When orthorhombic CuSiO₃ (copper metasilicate) (space group Pmma) (+0.5% biaxial strain in the (001) plane) is calculated with vdW-DF-C09 (remark: not the ground state), the net spin moment is 0.20 Bohr magnetons per atom.

When tetragonal Ti₃AuRh₂ intermetallic (space group P4/mmm) is calculated with vdW-DF-cx, the net spin moment is 0.11 Bohr magnetons per atom.

We ran PBEsol+SOC on tetragonal manganese zinc cobalt selenide MnZnCo₂Se₄ (space group P4̄2m) (remark: doubtful: the cells may be in different spin or electronic states, so their differences needn't come from the stated change) and found that its net spin moment is 0.87 Bohr magnetons per atom.

When tetragonal thulium silver selenide TmAgSe₂ (space group P4̄2₁m) is calculated with r2SCAN, the net spin moment is 0.49 Bohr magnetons per atom.

When tetragonal silver copper gallium oxide AgCu₂GaO₄ (space group I4̄2m) is calculated with HISS, the net spin moment is 0.25 Bohr magnetons per atom.

We ran optB86b-vdW on orthorhombic FeCaSrBaO₅ (space group Imm2) (remark: doubtful) and found that its net spin moment is 0.31 Bohr magnetons per atom.

We ran PBEsol on CrSnO2 (space group P63/mmc) (+1.5% biaxial strain in the (11-20) plane, other dimensions held) and found that its net spin moment is 0.73 Bohr magnetons per atom.

When rhombohedral VAu₃ intermetallic (space group R3̄m) is calculated with r2SCAN, the net spin moment is 0.88 Bohr magnetons per atom.

When SrCoS2O8 (space group C2/m) is calculated with HISS, the net spin moment is 0.25 Bohr magnetons per atom.

When rhombohedral BiFeO3 (space group R3c) (-3% biaxial strain in the (0001) plane, other dimensions held) is calculated with LAK, the net spin moment is 0.00 Bohr magnetons per atom. As measured, BiFeO3 (perovskite) has a saturation moment per atom of 0.01 μB (in a saturating field, 5 K, weak ferromagnetism of canted antiferromagnet, epitaxial film, SQUID magnetometry).

When beta-MnNi (+1.6% uniaxial strain along [110], other dimensions held) is calculated with rSCAN, the net spin moment is 2.41 Bohr magnetons per atom.

When MnRuNiAl (space group F-43m) (+2.25% uniaxial strain along [001], other dimensions held) is calculated with r2SCAN+rVV10, the net spin moment is 1.02 Bohr magnetons per atom.

We ran PBEsol on tetragonal strontium manganese tin oxide Sr₂MnSnO₆ (space group I4/m) (+1.2% biaxial strain in the (001) plane) and found that its net spin moment is 0.30 Bohr magnetons per atom.

When TiCu2Pd (space group P4/mmm) is calculated with PBEsol, the net spin moment is 0.27 Bohr magnetons per atom.

We ran HISS on rhombohedral Ca₂Co₃Au intermetallic (space group R3̄m) (+2% biaxial strain in the (10-10) plane, other dimensions held) and found that its net spin moment is 0.84 Bohr magnetons per atom.

We ran PBEsol on cubic Mn₇Pd intermetallic (space group Im3̄m) and found that its net spin moment is 1.26 Bohr magnetons per atom.